Relaxed structures from a DFT study of a Ga dangling bond (backed by three N) near the interface of SiO2 on the polar faces of GaN

They can include metastable forms and reference structures, such as a clean host or a free molecule. Learned potentials proposed many of the starting structures, and made any amorphous part.

A reaction's end (FGa79H7N75O74Si33), relaxed in r2SCAN:
269
Lattice="11.4786 0 0 -0.4415 11.4701 0 0.483 -0.349 25.1699" pbc="T T T"
N 2.29 8.849 0.422
N 8.445 7.205 0.502
N 4.581 11.11 0.593
N 9.365 4.184 0.685
N 6.238 4.88 0.738
N 3.213 5.732 0.699
N 0.105 6.48 0.699
N 5.399 8.008 0.673
N 1.868 0.455 0.838
N 0.994 3.466 0.835
N 10.692 9.559 0.811
N 7.702 10.353 0.829
N 10.296 1.189 0.895
N 7.179 1.923 0.888
N 4.096 2.722 0.96
Ga 10.238 7.731 1.245
Ga 4.06 9.343 1.209
Ga 3.701 0.88 1.337
Ga 8 5.433 1.264
Ga 1.868 7.058 1.252
Ga 7.182 8.548 1.322
Ga 1.01 10.082 1.309
Ga 6.743 0.112 1.383
Ga 8.957 2.431 1.427
Ga 2.747 3.995 1.424
Ga 11.107 4.737 1.35
Ga 4.985 6.201 1.365
Ga 0.546 1.702 1.492
Ga 5.866 3.184 1.522
Ga 9.436 10.886 1.48
N 1.879 7.031 3.232
N 10.227 7.762 3.229
N 4.074 9.305 3.206
N 6.733 0.112 3.339
N 3.66 0.879 3.315
N 11.123 4.713 3.306
N 8.035 5.485 3.251
N 4.968 6.245 3.305
N 7.168 8.527 3.273
N 0.999 10.053 3.266
N 0.56 1.667 3.408
N 8.926 2.428 3.375
N 5.85 3.182 3.434
N 2.747 3.967 3.354
N 9.392 10.833 3.399
Ga 1.893 0.362 3.945
Ga 3.197 5.757 3.94
Ga 0.098 6.512 3.891
Ga 8.483 7.249 3.932
Ga 5.393 8.037 3.922
Ga 2.331 8.799 3.914
Ga 10.713 9.527 3.93
Ga 4.524 11.066 3.949
Ga 10.26 1.157 4.007
Ga 7.169 1.889 4.013
Ga 4.063 2.667 3.992
Ga 0.98 3.466 3.983
Ga 9.35 4.227 3.956
Ga 6.293 4.986 3.984
Ga 7.613 10.305 3.972
N 1.873 0.352 5.891
N 10.25 1.138 5.945
N 4.056 2.671 5.939
N 0.976 3.446 5.912
N 9.339 4.22 5.904
N 6.276 4.982 5.933
N 3.21 5.737 5.886
N 0.103 6.504 5.86
N 8.476 7.253 5.895
N 5.402 8.027 5.896
N 2.336 8.795 5.871
N 10.707 9.532 5.878
N 7.607 10.304 5.928
N 4.525 11.066 5.908
N 7.15 1.894 5.951
Ga 3.631 0.868 6.536
Ga 0.56 1.643 6.521
Ga 8.919 2.425 6.546
Ga 2.733 3.969 6.549
Ga 11.117 4.713 6.508
Ga 1.886 7.007 6.491
Ga 10.242 7.767 6.527
Ga 0.985 10.04 6.528
Ga 9.388 10.802 6.548
Ga 6.724 0.106 6.58
Ga 5.832 3.192 6.564
Ga 8.028 5.485 6.593
Ga 4.957 6.251 6.582
Ga 7.162 8.526 6.573
Ga 4.091 9.294 6.569
N 11.102 4.69 8.444
N 1.912 6.995 8.421
N 6.724 0.11 8.54
N 3.616 0.868 8.477
N 0.568 1.625 8.451
N 8.908 2.417 8.476
N 5.817 3.196 8.516
N 2.703 3.973 8.497
N 10.229 7.757 8.481
N 7.168 8.531 8.54
N 4.106 9.297 8.545
N 0.977 10.016 8.476
N 9.405 10.787 8.501
N 8.002 5.477 8.558
N 4.956 6.247 8.559
Ga 0.135 6.485 8.984
Ga 1.855 0.327 9.128
Ga 10.266 1.144 9.053
Ga 7.149 1.917 9.143
Ga 4.025 2.673 9.07
Ga 0.928 3.406 9.106
Ga 9.345 4.19 9.133
Ga 2.309 8.758 9.103
Ga 3.186 5.734 9.191
Ga 8.478 7.255 9.201
Ga 5.431 8.01 9.221
Ga 10.719 9.505 9.187
Ga 7.643 10.319 9.18
Ga 4.498 11.117 9.163
Ga 6.239 4.954 9.25
N 10.276 1.165 10.94
N 0.211 6.485 10.85
N 1.846 0.255 11.047
N 3.96 2.696 10.977
N 2.356 8.732 11.036
N 7.128 1.934 11.084
N 0.851 3.382 11.076
N 9.335 4.183 11.08
N 7.704 10.358 11.126
N 3.189 5.695 11.174
N 8.469 7.247 11.181
N 10.755 9.432 11.228
N 4.458 11.157 11.172
N 6.193 4.93 11.264
N 5.449 8.035 11.254
Ga 4.078 9.329 11.489
Ga 2.609 3.899 11.59
Ga 11.098 4.806 11.572
Ga 10.32 7.559 11.648
Ga 6.744 0.153 11.717
Ga 8.938 2.373 11.675
Ga 5.713 3.085 11.738
Ga 9.527 10.88 11.683
Ga 3.514 1.008 11.803
Ga 0.549 1.502 11.776
Ga 7.997 5.424 11.783
Ga 1.855 6.986 11.793
Ga 1.076 9.977 11.825
Ga 7.249 8.616 11.907
Ga 4.906 6.243 11.979
O 2.158 1.836 13.033
O 10.607 6.067 13.025
O 10.921 0.189 13.225
O 5.016 2.188 13.26
H 1.654 7.101 13.301
F 1.503 4.502 13.373
O 6.691 -0.085 13.479
O 9.008 2.012 13.46
O 8.174 5.344 13.589
O 1.643 9.867 13.562
O 7.417 8.995 13.701
O 4.808 6.357 13.816
H 2.228 1.798 13.995
Si 9.609 5.627 14.231
Si 9.86 0.911 14.267
H 1.198 4.089 14.269
Si 7.09 10.412 14.436
Si 5.079 2.533 14.834
O 6.16 3.741 14.935
O 10.196 4.295 14.941
O 3.289 8.19 14.909
Si 2.454 9.586 14.91
O 8.491 11.182 14.865
O 3.556 10.782 15.021
Si 4.024 6.772 15.162
O 3.59 3.05 15.314
O 9.679 6.864 15.279
O 10.717 1.718 15.414
O 2.894 5.614 15.491
O 1.065 3.644 15.562
O 6.106 10.294 15.738
O 5.48 1.304 15.798
Si 10.935 3.245 15.901
Si 2.612 4.123 16.014
Si 4.776 11.179 16.017
O 7.442 5.916 16.085
Si 6.865 4.392 16.223
O 1.53 9.595 16.23
Si 8.596 7.021 16.456
O 4.908 6.889 16.558
O 7.999 3.37 16.745
O 8.247 8.594 16.655
O 10.54 9.964 16.881
O 5.688 4.509 17.341
O 10.458 3.384 17.453
Si 0.546 9.647 17.487
Si 9.06 9.726 17.503
O 4.289 10.895 17.532
O 2.585 4.072 17.595
O 8.142 11.042 17.711
Si 5.345 6.011 17.875
O 9.193 6.558 17.889
Si 8.927 3.262 18.075
O 0.566 8.222 18.286
O 1.007 10.84 18.506
O 6.67 6.477 18.73
O 8.677 1.882 18.856
O 4.089 5.877 18.88
Si 8.073 0.389 19.03
Si 2.784 4.917 18.961
O 9.398 9.243 19.02
Si 4.943 -0.099 19.062
O 8.486 4.436 19.109
Si 8.218 6.042 19.082
O 6.483 0.374 19.19
O 1.501 5.865 19.213
O 4.052 1.237 19.314
Si 1.035 7.372 19.591
Si 1.26 -0.078 20.031
O 2.977 3.738 20.024
O 4.097 10.109 20.026
O 1.675 1.476 20.235
O 2.312 8.132 20.22
Si 3.16 2.16 20.314
Si 9.488 10.152 20.368
O 8.214 11.142 20.369
O 10.762 11.142 20.441
O 8.656 6.692 20.48
O 11.284 7.198 20.652
Si 2.924 9.445 20.948
O 1.754 10.56 21.049
Si 9.831 7.422 21.324
O 9.554 9.01 21.495
O 3.947 2.212 21.716
O 5.355 0.044 22.328
O 3.262 8.967 22.47
Si 4.831 1.47 22.826
O 9.703 6.783 22.834
O 5.737 8.951 23.389
O 4.928 4.475 23.483
O 11.06 4.581 23.522
O 2.328 5.028 23.54
O 1.145 7.629 23.47
O 6.042 2.232 23.595
O 9.772 2.225 23.597
O 8.363 4.417 23.61
O 6.98 6.56 23.636
O 1.114 1.182 23.712
O 7.781 -0.25 23.786
O 4.273 6.907 23.78
O 8.319 8.635 23.808
Si 2.292 8.698 23.768
Ga 5.595 10.688 23.775
O 9.904 10.653 23.816
Ga 0.763 5.887 23.912
Si 8.534 7.051 23.932
O 1.613 10.185 23.86
O 3.696 1.002 23.956
Si 9.786 3.764 24.031
Ga 6.605 4.006 23.965
Ga 10.848 0.893 24.095
Si 3.776 5.376 24.072
Si 5.736 7.551 24.071
Si 2.296 0.262 24.25
Si 8.437 10.167 24.231
H 7.626 1.542 25.032
H 1.487 3.062 24.981
H 11.122 9.332 24.964
H 4.67 2.402 25.116

A reaction's end (FGa79H7N75O74Si33), relaxed in r2SCAN:
269
Lattice="11.4786 0 0 -0.4415 11.4701 0 0.483 -0.349 25.1699" pbc="T T T"
N 2.322 8.861 0.418
N 8.479 7.213 0.507
N 4.616 11.131 0.589
N 9.404 4.195 0.688
N 6.273 4.896 0.73
N 3.245 5.748 0.705
N 0.137 6.493 0.708
N 5.434 8.029 0.672
N 1.911 0.478 0.835
N 1.034 3.483 0.837
N 10.731 9.578 0.814
N 7.744 10.374 0.838
N 10.337 1.201 0.893
N 7.222 1.941 0.882
N 4.137 2.739 0.953
Ga 10.275 7.749 1.247
Ga 4.094 9.364 1.201
Ga 3.743 0.899 1.338
Ga 8.039 5.444 1.262
Ga 1.902 7.077 1.251
Ga 7.221 8.565 1.317
Ga 1.051 10.103 1.303
Ga 6.78 0.131 1.377
Ga 9.001 2.445 1.427
Ga 2.787 4.011 1.425
Ga 11.144 4.752 1.355
Ga 5.023 6.218 1.357
Ga 0.585 1.719 1.489
Ga 5.907 3.202 1.512
Ga 9.478 10.904 1.487
N 8.09 5.507 3.249
N 1.925 7.061 3.232
N 10.276 7.79 3.234
N 4.12 9.332 3.201
N 6.783 0.137 3.334
N 3.708 0.903 3.316
N 11.173 4.736 3.312
N 5.018 6.269 3.297
N 7.221 8.55 3.269
N 1.047 10.083 3.265
N 0.608 1.692 3.409
N 8.982 2.451 3.377
N 5.902 3.205 3.425
N 2.795 3.992 3.358
N 9.446 10.861 3.409
Ga 1.939 0.39 3.946
Ga 3.246 5.789 3.93
Ga 0.147 6.537 3.89
Ga 8.535 7.272 3.934
Ga 5.444 8.064 3.906
Ga 2.378 8.83 3.912
Ga 10.768 9.553 3.938
Ga 4.576 11.091 3.943
Ga 10.314 1.184 4.019
Ga 7.225 1.915 4.005
Ga 4.118 2.693 3.983
Ga 1.028 3.488 3.988
Ga 9.402 4.251 3.961
Ga 6.348 5.011 3.972
Ga 7.665 10.329 3.964
N 1.928 0.39 5.898
N 7.22 1.928 5.942
N 4.124 2.702 5.931
N 1.033 3.473 5.923
N 9.405 4.251 5.912
N 6.347 5.013 5.918
N 3.267 5.783 5.875
N 0.159 6.535 5.859
N 8.539 7.281 5.899
N 5.465 8.062 5.874
N 2.386 8.84 5.872
N 10.776 9.566 5.891
N 7.672 10.333 5.918
N 4.588 11.097 5.904
N 10.316 1.175 5.966
Ga 3.692 0.898 6.521
Ga 0.626 1.675 6.549
Ga 5.905 3.228 6.547
Ga 2.801 4.008 6.519
Ga 11.179 4.75 6.519
Ga 1.935 7.052 6.485
Ga 10.305 7.798 6.535
Ga 1.048 10.087 6.55
Ga 9.448 10.83 6.546
Ga 6.796 0.141 6.563
Ga 8.979 2.464 6.559
Ga 8.094 5.513 6.604
Ga 5.029 6.287 6.552
Ga 7.223 8.557 6.564
Ga 4.152 9.318 6.553
N 1.954 7.064 8.414
N 6.813 0.154 8.518
N 3.692 0.897 8.466
N 0.645 1.665 8.512
N 8.973 2.464 8.497
N 5.9 3.238 8.493
N 2.794 4.028 8.456
N 11.183 4.732 8.461
N 5.047 6.286 8.512
N 10.301 7.799 8.488
N 7.235 8.566 8.525
N 4.174 9.317 8.522
N 1.049 10.093 8.522
N 9.471 10.821 8.497
N 8.085 5.501 8.574
Ga 10.304 1.17 9.041
Ga 4.11 2.718 9.019
Ga 0.195 6.528 9.023
Ga 1.044 3.485 9.089
Ga 3.268 5.812 9.118
Ga 2.381 8.816 9.113
Ga 4.596 11.131 9.103
Ga 1.967 0.383 9.172
Ga 7.205 1.96 9.157
Ga 9.44 4.229 9.18
Ga 8.544 7.292 9.197
Ga 5.505 8.032 9.215
Ga 10.78 9.547 9.204
Ga 7.709 10.346 9.174
Ga 6.304 4.994 9.252
N 10.308 1.185 10.949
N 4.042 2.723 10.898
N 0.262 6.535 10.898
N 3.261 5.843 11.037
N 7.161 1.98 11.11
N 1.031 3.454 11.07
N 9.462 4.214 11.141
N 2.417 8.856 11.059
N 7.77 10.379 11.114
N 4.586 11.153 11.067
N 8.525 7.282 11.16
N 5.518 8.046 11.233
N 10.819 9.488 11.212
N 1.987 0.395 11.26
N 6.248 4.972 11.263
Ga 0.572 1.649 11.455
Ga 4.186 9.354 11.477
Ga 2.821 4.055 11.587
Ga 6.835 0.172 11.713
Ga 3.809 1.025 11.724
Ga 8.968 2.42 11.716
Ga 11.234 4.863 11.715
Ga 1.944 7.08 11.709
Ga 10.355 7.618 11.682
Ga 9.557 10.883 11.735
Ga 5.718 3.148 11.767
Ga 8.06 5.462 11.767
Ga 7.294 8.629 11.897
Ga 1.099 10.04 11.9
Ga 4.922 6.25 12.041
F 3.964 4.29 13.043
O 10.525 6.23 13.078
O 4.886 1.9 13.19
H 1.811 7.058 13.247
O 10.741 0.027 13.332
O 1.151 4.674 13.307
O 6.135 11.186 13.417
O 8.881 1.917 13.453
O 8.134 5.327 13.574
H 1.382 5.569 13.644
O 1.43 9.688 13.638
O 7.496 8.942 13.697
O 4.755 6.696 13.833
H 0.926 4.149 14.119
Si 9.548 5.65 14.25
Si 9.717 0.835 14.315
Si 7.008 10.307 14.442
Si 4.915 2.353 14.774
O 6.003 3.58 14.873
O 10.161 4.288 14.897
Si 2.268 9.499 14.986
O 3.461 10.612 14.961
O 8.29 11.188 14.971
Si 3.894 6.733 15.198
O 2.945 8.04 15.165
O 3.443 2.824 15.295
O 10.562 1.684 15.431
O 2.873 5.432 15.352
O 9.561 6.823 15.358
O 0.954 3.536 15.647
O 5.394 1.143 15.729
O 5.971 10.116 15.691
Si 10.833 3.207 15.903
Si 2.52 3.969 15.96
Si 4.663 11.029 15.972
O 7.302 5.798 16.056
Si 6.708 4.269 16.166
O 1.363 9.743 16.288
Si 8.43 6.913 16.491
O 4.759 6.792 16.607
O 7.847 3.263 16.71
O 8.061 8.478 16.717
O 10.347 9.894 16.875
O 5.543 4.402 17.293
O 10.297 3.357 17.438
O 2.585 4.017 17.545
Si 8.881 9.635 17.521
Si 0.354 9.651 17.513
O 4.172 10.801 17.496
O 7.92 10.917 17.728
Si 5.217 5.886 17.892
O 9.047 6.438 17.908
Si 8.775 3.169 18.045
O 0.457 8.2 18.262
O 0.752 10.833 18.567
O 6.544 6.351 18.744
O 8.553 1.777 18.815
Si 2.663 4.83 18.932
O 4 5.749 18.942
Si 4.78 -0.146 19.017
Si 7.899 0.311 19.027
O 9.287 9.2 19.039
O 8.321 4.31 19.113
O 1.382 5.805 19.116
Si 8.086 5.918 19.106
O 6.308 0.355 19.19
O 3.856 1.174 19.243
Si 0.934 7.309 19.535
O 2.749 3.645 20.008
O 3.934 10.082 20.002
Si 1.084 -0.156 20.117
O 2.236 8.017 20.182
Si 3.039 2.088 20.316
O 1.574 1.364 20.389
Si 9.33 10.103 20.392
O 8.034 11.065 20.372
O 8.562 6.574 20.494
O 10.581 11.114 20.549
O 11.187 7.152 20.608
Si 2.801 9.35 20.913
O 1.562 10.38 21.055
Si 9.739 7.355 21.294
O 9.404 8.93 21.488
O 3.965 2.188 21.636
O 5.353 0.039 22.321
O 3.228 8.898 22.42
Si 4.846 1.485 22.781
O 9.681 6.755 22.825
O 5.733 8.966 23.385
O 6.071 2.246 23.533
O 4.938 4.472 23.493
O 11.086 4.589 23.523
O 2.346 5.055 23.547
O 1.12 7.658 23.506
O 9.799 2.229 23.605
O 8.388 4.418 23.618
O 6.992 6.563 23.641
O 1.139 1.189 23.714
O 7.811 -0.247 23.785
O 4.298 6.915 23.787
O 8.324 8.634 23.844
Si 2.304 8.7 23.76
O 9.933 10.648 23.811
Ga 5.621 10.708 23.763
O 3.715 1.063 23.935
Ga 6.626 4.01 23.949
Ga 0.777 5.904 23.918
Si 8.546 7.048 23.941
O 1.688 10.211 23.856
Si 9.815 3.769 24.033
Ga 10.875 0.891 24.088
Si 3.797 5.388 24.078
Si 5.756 7.567 24.071
Si 2.337 0.291 24.246
Si 8.466 10.172 24.238
H 7.68 1.559 25.025
H 1.525 3.083 24.983
H 11.155 9.346 24.967
H 4.695 2.413 25.108

A reaction's end (FGa79H7N75O74Si33), relaxed in r2SCAN:
269
Lattice="11.4786 0 0 -0.4415 11.4701 0 0.483 -0.349 25.1699" pbc="T T T"
N 2.272 8.853 0.421
N 8.431 7.215 0.498
N 4.557 11.118 0.589
N 9.346 4.189 0.691
N 6.22 4.886 0.736
N 3.192 5.737 0.704
N 0.087 6.484 0.702
N 5.385 8.012 0.674
N 1.856 0.468 0.828
N 0.976 3.472 0.837
N 10.678 9.568 0.809
N 7.683 10.353 0.82
N 10.278 1.195 0.898
N 7.161 1.927 0.888
N 4.077 2.727 0.958
Ga 10.223 7.739 1.243
Ga 4.042 9.348 1.204
Ga 3.683 0.887 1.343
Ga 7.982 5.442 1.26
Ga 1.848 7.063 1.254
Ga 7.166 8.55 1.319
Ga 0.996 10.094 1.303
Ga 6.723 0.114 1.375
Ga 8.938 2.436 1.429
Ga 2.729 4 1.427
Ga 11.089 4.743 1.351
Ga 4.965 6.205 1.365
Ga 0.53 1.706 1.491
Ga 5.846 3.19 1.518
Ga 9.416 10.89 1.475
N 8.016 5.491 3.25
N 1.859 7.036 3.237
N 10.21 7.767 3.23
N 4.053 9.31 3.205
N 6.709 0.115 3.334
N 3.638 0.885 3.32
N 11.106 4.717 3.308
N 4.946 6.249 3.307
N 7.148 8.531 3.27
N 0.981 10.063 3.265
N 0.542 1.672 3.41
N 8.905 2.433 3.379
N 5.826 3.187 3.432
N 2.726 3.971 3.358
N 9.372 10.837 3.397
Ga 3.176 5.76 3.945
Ga 0.079 6.516 3.894
Ga 8.465 7.255 3.93
Ga 5.372 8.042 3.918
Ga 2.309 8.805 3.915
Ga 10.697 9.532 3.928
Ga 1.872 0.369 3.954
Ga 10.241 1.161 4.006
Ga 7.144 1.894 4.008
Ga 4.041 2.673 3.997
Ga 0.96 3.47 3.989
Ga 9.333 4.234 3.953
Ga 6.273 4.989 3.982
Ga 7.591 10.309 3.964
Ga 4.501 11.072 3.95
N 1.85 0.36 5.905
N 10.23 1.142 5.949
N 7.119 1.899 5.946
N 4.029 2.676 5.947
N 0.956 3.449 5.921
N 9.324 4.229 5.902
N 6.255 4.983 5.932
N 3.186 5.737 5.893
N 0.082 6.505 5.867
N 8.457 7.259 5.893
N 5.378 8.032 5.892
N 2.31 8.802 5.876
N 10.692 9.534 5.878
N 7.582 10.306 5.92
N 4.495 11.073 5.913
Ga 0.539 1.652 6.535
Ga 8.89 2.435 6.526
Ga 11.1 4.713 6.521
Ga 1.863 7.013 6.496
Ga 10.223 7.77 6.53
Ga 0.964 10.049 6.54
Ga 9.364 10.798 6.534
Ga 6.7 0.108 6.57
Ga 3.606 0.877 6.555
Ga 5.801 3.197 6.571
Ga 2.709 3.97 6.569
Ga 8.008 5.491 6.586
Ga 4.936 6.255 6.577
Ga 7.14 8.528 6.568
Ga 4.066 9.297 6.568
N 1.888 7.002 8.425
N 6.698 0.108 8.529
N 3.587 0.88 8.506
N 0.536 1.635 8.477
N 8.869 2.431 8.451
N 5.778 3.2 8.526
N 2.675 3.974 8.522
N 11.089 4.686 8.464
N 7.985 5.483 8.549
N 4.937 6.251 8.548
N 10.213 7.76 8.487
N 7.147 8.528 8.535
N 4.078 9.298 8.543
N 0.955 10.032 8.498
N 9.377 10.775 8.485
Ga 10.209 1.141 8.999
Ga 0.116 6.487 8.996
Ga 7.118 1.918 9.124
Ga 3.991 2.685 9.128
Ga 9.321 4.194 9.126
Ga 2.285 8.761 9.115
Ga 1.826 0.341 9.157
Ga 0.913 3.411 9.155
Ga 6.223 4.963 9.242
Ga 3.168 5.743 9.196
Ga 8.46 7.254 9.202
Ga 5.408 8.012 9.211
Ga 10.696 9.508 9.191
Ga 7.613 10.316 9.167
Ga 4.476 11.114 9.158
N 10.164 1.143 10.876
N 0.192 6.479 10.864
N 3.923 2.703 11.047
N 2.32 8.749 11.049
N 1.795 0.306 11.109
N 7.093 1.927 11.057
N 9.309 4.181 11.069
N 3.189 5.729 11.147
N 7.667 10.348 11.114
N 0.835 3.363 11.168
N 6.19 4.944 11.248
N 8.461 7.241 11.185
N 5.433 8.043 11.237
N 4.434 11.146 11.163
N 10.732 9.442 11.252
Ga 4.054 9.32 11.497
Ga 11.065 4.8 11.592
Ga 6.715 0.154 11.712
Ga 0.388 1.489 11.669
Ga 8.879 2.383 11.655
Ga 5.71 3.108 11.719
Ga 2.625 3.967 11.737
Ga 10.307 7.554 11.662
Ga 9.476 10.871 11.661
Ga 3.514 0.973 11.791
Ga 7.987 5.424 11.8
Ga 1.845 6.982 11.804
Ga 7.228 8.603 11.895
Ga 1.053 9.995 11.868
Ga 4.901 6.255 11.96
O 10.622 6.007 13.054
O 10.966 0.329 13.163
O 5.227 2.223 13.285
H 1.649 7.039 13.315
F 2.658 1.371 13.419
O 8.974 2.034 13.44
O 6.676 -0.142 13.467
O 2.107 4.096 13.52
H 1.36 3.497 13.599
O 8.185 5.311 13.6
O 1.664 9.839 13.578
O 7.438 8.955 13.684
O 4.897 6.382 13.791
Si 9.859 0.956 14.244
Si 9.615 5.589 14.269
Si 7.12 10.376 14.406
H 3.064 2.306 14.53
Si 5.229 2.489 14.848
O 8.541 11.149 14.755
O 3.363 8.2 14.876
Si 2.5 9.577 14.915
O 10.168 4.286 15.039
O 3.61 10.764 15.04
O 6.096 3.813 15.074
Si 4.082 6.774 15.13
O 3.558 2.868 15.227
O 9.691 6.866 15.275
O 2.927 5.643 15.379
O 10.636 1.712 15.456
O 6.178 10.272 15.738
O 5.564 1.269 15.827
O 1.02 3.53 15.786
Si 2.514 4.156 15.808
Si 10.917 3.221 15.989
Si 4.836 11.132 16.028
O 7.497 5.895 16.134
O 1.575 9.547 16.233
Si 6.89 4.399 16.343
O 4.947 6.855 16.544
Si 8.641 7.018 16.483
O 8.283 8.593 16.669
O 7.976 3.305 16.802
O 10.574 9.951 16.881
O 2.842 4.15 17.389
O 10.415 3.337 17.54
O 5.769 4.534 17.498
Si 0.58 9.621 17.481
Si 9.099 9.721 17.518
O 4.353 10.831 17.536
O 8.199 11.052 17.74
Si 5.373 6.056 17.916
O 9.235 6.56 17.918
Si 8.893 3.235 18.148
O 0.577 8.202 18.287
O 1.052 10.82 18.486
O 6.7 6.574 18.745
Si 2.849 4.903 18.813
O 4.109 5.934 18.907
O 8.632 1.874 18.961
O 9.433 9.221 19.029
Si 4.972 -0.174 19.076
Si 8.098 0.351 19.083
O 8.44 4.453 19.129
O 1.527 5.811 19.074
Si 8.229 6.069 19.101
O 6.51 0.279 19.238
O 4.088 1.168 19.298
Si 1.058 7.293 19.549
O 3.002 3.687 19.85
Si 1.294 -0.104 20.009
O 4.1 10.034 20.024
O 1.723 1.441 20.229
O 2.322 8.046 20.217
Si 3.201 2.141 20.252
Si 9.545 10.127 20.376
O 8.248 11.086 20.41
O 10.786 11.155 20.402
O 8.676 6.702 20.505
O 11.32 7.083 20.629
Si 2.917 9.374 20.934
O 1.748 10.489 21.024
Si 9.891 7.386 21.327
O 9.687 8.986 21.497
O 3.983 2.254 21.658
O 5.315 0.05 22.325
O 3.247 8.924 22.466
Si 4.818 1.496 22.8
O 9.725 6.773 22.849
O 5.724 8.96 23.398
O 4.903 4.462 23.498
O 11.056 4.566 23.534
O 2.31 5.048 23.54
O 1.107 7.647 23.485
O 6.041 2.236 23.576
O 9.74 2.227 23.607
O 8.351 4.429 23.614
O 6.976 6.569 23.632
O 1.088 1.188 23.711
O 7.758 -0.246 23.783
O 4.272 6.902 23.784
O 8.32 8.641 23.777
Si 2.272 8.702 23.765
O 1.629 10.204 23.845
Ga 5.57 10.7 23.767
O 9.884 10.662 23.813
O 3.662 1.061 23.924
Ga 0.74 5.896 23.912
Si 8.533 7.057 23.921
Si 9.77 3.766 24.036
Ga 6.591 4.008 23.96
Ga 10.825 0.9 24.096
Si 3.759 5.38 24.076
Si 5.728 7.555 24.071
Si 2.285 0.285 24.236
Si 8.416 10.17 24.22
H 7.611 1.549 25.031
H 1.468 3.069 24.983
H 11.105 9.336 24.961
H 4.639 2.403 25.114
